Simulation summary

Within optB88-vdW, BaGeP2 (I-42d) (remark: doubtful: it includes the strain energy of another functional's geometry) is found to have a formation energy of -0.6 eV atom⁻¹.
Within PET-MAD-S 1.6 (machine-learned potential), La6As2SbBi3 (C2/m) (at 3 GPa) is found to have a frequency of the lowest Γ-point optical mode (negative values denote imaginary frequencies) of 44.80 cm-1.
Zr4CN3 (R-3m) was studied in LDA, where its mean atomic volume equals 12 A^3/atom.
Within AM05, TiHfN$_{2}$S (No. 107) is found to have a mean atomic volume of 18 A^3/atom.
Sc3Au2Zn3 (P-62m) was studied in PET-OMAD-S (machine-learned potential), where its shear modulus (VRH average) equals 36.23 GPa, its Hill-averaged Young's modulus equals 95.91 GPa, its C$_{11}$ equals 130.0 GPa, its C$_{12}$ equals 69.20 GPa, its C$_{13}$ equals 74.94 GPa and its C$_{33}$ equals 117.7 GPa.
Al$_{2}$Cu$_{2}$NiIrW$_{2}$ (No. 115) was studied in PET-OMat-S (machine-learned potential) (remark: doubtful: it relaxed to a cell whose proportions differ from the given one's by over 8%; without LO-TO splitting), where its ω$_{max}$(Γ) equals 323 cm-1.
the Zr-Ta-Au compound ZrTaAu$_{8}$ (No. 65) was studied in PET-OMAD-S (machine-learned potential), where its mean atomic volume equals 17 A^3/atom.
Within r²SCAN, SnBe$_{2}$SiAs$_{4}$ (No. 82) (under biaxial strain of -1.6% in the (110) plane) (remark: without LO-TO splitting) is found to have an ω$_{max}$(Γ) of 571 cm-1.